First-principles data

| compound | system | theory | remark | result |
|---|---|---|---|---|
| amorphous HfO2 with 6.7 OH per 100 Å² of surface | reaction O-H* + ZrCp(NMe2)3 → O-Zr(C5H5)(NMe2)2* + HNMe2 (ZrCp(NMe2)3 = (cyclopentadienyl)tris(dimethylamido)zirconium) at a full inhibitor layer of (dimethylamino)trimethylsilane (bound by SiMe3(NMe2) + H* → SiC3H9* + C2H7N; 2.5 per nm²), less one molecule per cell,, surface cell area 1.19 nm², p = 10 Pa | transition-state theory on HSE06-D3(BJ)//r²SCAN+rVV10 | not checked against measurements; a higher saddle may lie on the way; an unconfirmed saddle; one patch of a glass that a learned potential made; with estimated vibrations | Arrhenius activation energy of the reaction from the adsorbed state (250 °C) 0.64 eV; log10 of the rate constant of the reaction from the adsorbed state in s⁻¹ (250 °C) 2.9; log10 of the reverse rate constant in s⁻¹ (250 °C) 6.9; log10 of the reaction probability per collision (250 °C) -4.5 |
| amorphous SiO2 with 4.1 F per nm² | reaction MoOCl4 → MoOCl4* (with its Mo=O added across a bond of the surface's Si, which opens), 1.45 nm² cell | r²SCAN+rVV10 | not checked against measurements; one patch of a glass that a learned potential made; the slab has a lower form | reaction energy (from the separated reactants to the adsorbed products) -0.03 eV |
| clean W(110) | reaction [C8H17S]* + MoCl5 → Cl* + [C8H17S]MoCl4 at a full inhibitor layer of 1-octanethiol (bound by OctSH → C8H17S* + ½ H2; 6.1 per nm²), lateral cell area: 1.48 nm² | r²SCAN+rVV10 | - | reacting Mo-S distance at the transition state 2.40 Å; reacting Mo-Cl distance at the transition state 2.77 Å; reacting Cl-W distance at the transition state 2.41 Å; reacting S-W distance at the transition state 3.11 Å |
| clean TiN (100) facet | reaction Ru(acac)2(CO)2 → Ru(acac)(CO)2* + acac* (Ru(acac)2(CO)2 = bis(acetylacetonato)dicarbonylruthenium), lateral cell area: 1.78 nm² | r²SCAN+rVV10 | not checked against measurements | reaction energy (from the separated reactants to the adsorbed products) -4.28 eV |
| clean Ru(0001) | reaction Hf(NMe2)4 → C8H23HfN4* + H* (by C-H scission; Hf(NMe2)4 = tetrakis(dimethylamido)hafnium) at a full inhibitor layer of 1-hexene (bound by BuCHCH2 → C6H11* + ½ H2; 4.4 per nm²), less one molecule per cell,, lateral cell area: 1.57 nm² | r²SCAN+rVV10 | - | Bader charge of the reacting Ru atom at the transition state 0.07 e; Bader charge of the reacting C atom at the transition state 0.22 e; Bader charge of the reacting H atom at the transition state -0.04 e |